DFT results

Q: What does DFT-r2SCAN give for an O atom (bonded to 1 In and 3 Ga; 3.56 Å from the defect) at interstitial H (charge -1; as a hydroxyl; nearest metals Ga at 2.4 Å, Ga at 2.7 Å, In at 2.7 Å, Ga at 2.9 Å and Ga at 3.6 Å) in In-Ga-O in the amorphous phase (In:Ga at. ratio 1:5) (remark: such values missed their lab check; a learned potential made the glass; metals trap two of the electrons, and in HSE06 such forms are almost never as stable as charge +1; includes a lasting rearrangement of the glass)?
A: The ¹⁷O NMR quadrupolar coupling parameter C_Q is 1.74 MHz and the quadrupolar asymmetry parameter ηQ is 0.78.

Q: What does r²SCAN+rVV10 give for Zn4 cluster on H-terminated Si(111) (one H per top Si atom) (most favorable lying-down configuration)?
A: The minimum Zn–Zn distance within the cluster is 2.61 Å, the closest contact with a surface H atom is 2.31 Å, the Q_Bader of the cluster is 0.16 e, the cluster net spin magnetic moment from Hirshfeld analysis is 0.0 Bohr magnetons and the cluster/support interaction energy with the isolated cluster kept at its adsorbed geometry (positive for attraction) is 0.73 eV.

Q: What does transition-state theory on rev-vdW-DF2//r²SCAN+rVV10 give for the reaction N-H* + AsH3 → N-AsH2* + H2 on amorphous Si3N4 with 4.3 NH2 and 4.3 NH per nm² (1.16 nm² cell, gas at 10 Pa) (remark: this method missed its lab check on sticking probabilities; its edge-sharing tetrahedra may be unusually reactive; one patch of a glass that a learned potential made; the saddle covers only part of the step; the slab has a lower form)?
A: The lg(k/s⁻¹) for the reaction starting from the adsorbed state, 250 °C is -9.1.

Task: estimate the RPBE//rev-vdW-DF2 result for cyclo[CH(O)CHCHCHCH] adsorbed on Rh(111) precovered with 9.9 O per nm² (1.01 nm² surface supercell) (remark: the same calculation in rev-vdW-DF2 missed its lab check on clean surfaces; the layer rearranges into a higher form than its reference, and a lower one may exist; the search may have missed a lower arrangement of the layer).
Answer: formation energy referenced to gas-phase H2O, CH4 and H2 9.48 eV and change in E_ads with respect to the pristine surface (positive = less strongly bound) 2.37 eV

Task: estimate the rev-vdW-DF2 result for SiBr(ads) on NbSi2(10-12) with Si termination.
Answer: nearest-neighbor distance from adsorbate Si to surface Si 2.40 Å, minimum adsorbate–surface Si–Nb distance 2.66 Å and d_Si–Br of the adsorbed species 2.25 Å

Task: estimate the HSE06 on r²SCAN geometries result for an O atom (bonded to 1 Ga and 2 Zn; to 1 In, 1 Ga and 1 Zn without the defect; 3.25 Å from the defect) at interstitial H (charge +1; as a hydroxyl; nearest metals Zn at 2.6 Å, Zn at 2.6 Å, In at 2.8 Å, In at 2.9 Å and Ga at 3.2 Å) in low-density amorphous structure of InGaZnO4 at 5.24 grams per cubic centimetre (remark: such values missed their lab check; a learned potential made the glass).
Answer: ¹⁷O NMR quadrupolar coupling parameter C_Q 5.31 MHz

Task: estimate the rev-vdW-DF2 result for the reaction RuO(dmbd)* → Ru(dmbd)* + O* on Ru(0001) (dmbd: 2,3-dimethylbutadiene) (remark: this method puts whole depositions too far uphill).
Answer: reaction energy relative to isolated adsorbed species, without coadsorbate interactions -0.60 eV

Task: estimate the ωB97X-D3(BJ) result for the gas-phase reaction Hf(CH3O)(MeCp)2(CH3) + HOSiH2OSiH2OH → Hf(OSiH2OSiH2OH)(CH3O)(MeCp)(CH3) + MeCpH (second reactant: a molecular model of a pair of neighbouring silanols; surface modeled: silica; MeCpH: 1-methylcyclopentadiene).
Answer: Hf–C bond distance (reacting bond, first reactant) 2.50 Å, BO_Mayer(Hf–C) of the reacting bond in reactant 1 1.63, q(Hf) (Hirshfeld, reactant 1) 0.56 e, R_H–O (reacting bond in reactant 2) 0.97 Å and H–O Mayer bond order in the second reactant (reacting bond) 0.93

Task: estimate the ωB97M-V with measured sublimation enthalpies and rev-vdW-DF2's formation energy of the solid result for the reaction Ti(N(CH3)2)3Cp(g) + 1/2 [Al(N(CH3)2)3]2(g) + 15/2 H2(g) → TiAl(s) + 3 HN(CH3)2(g) + 3 CH3NCH2(g) + 5 CH4(g) (remark: this method missed its lab check).
Answer: enthalpy of reaction at 298 K 0.57 eV

Task: estimate the r²SCAN+rVV10 result for single Li atom on S-deficient freestanding monolayer 1T-ZrS2, one S atom removed from the top surface (where the adatom comes to rest after approaching the upper face) (remark: the spin state depends on the k-mesh).
Answer: Hirshfeld spin moment of Li 0.00 Bohr magnetons and total magnetization 1 Bohr magnetons

Task: estimate the r²SCAN+rVV10 result for the reaction O-H* + Ru(tmm)(CO)3 → O-Ru(CO)3(tmm·H)* (Ru(tmm)(CO)3 = tricarbonyl(trimethylenemethane)ruthenium) at a full inhibitor layer of butylphosphonic acid (bound by BuPO3H2 + OH* → PC4H10O3* + H2O; 5.4 per nm²) on amorphous Al2O3 film surface with an areal OH density of 7.2/nm² (1.11 nm² surface unit cell) (remark: not checked against measurements; a structure isn't fully relaxed; from a constrained structure, not a true saddle; one patch of a glass that a learned potential made; the reference layer relaxed to a lower form; the slab has a lower form).
Answer: transition-state energy relative to the separated reactants 13.06 eV, energy barrier with respect to the adsorbed state 13.64 eV and transition-state destabilization by the inhibitor (positive if raised), inhibited minus uninhibited surface at their respective best sites 12.59 eV

Task: estimate the ωB97X-D3(BJ) result for the transition state for protolytic elimination of CH3CHCH2 from Rh(CH2CHCH2)3 + (CH3)2NNH2 to form Rh(CH3N(CH3)NH)(CH2CHCH2)2 in the gas phase (singlet PES).
Answer: breaking Rh–C bond length 2.30 Å, breaking-bond Rh-C MBO 0.72, breaking H–N bond length 1.40 Å, breaking-bond H-N MBO 0.32, incipient Rh–N bond distance 2.10 Å and MBO(Rh···N) for the bond being formed 0.54